DFT results

At the RPBE level, Mo self-diffusion along the coincidence interface of Mo(110) with N-terminated TiN(111) (matched at 14:13 surface cells, rotated by 0.8°, TiN strained by 0.2% and -2.7%) (remark: the same calculation in r2SCAN missed its lab check; an idealized interface; may depend on the cell's width) shows an energy of formation of a Mo vacancy of 1.19 eV and a formation energy of the Mo self-interstitial atom (SIA) of 3.32 eV.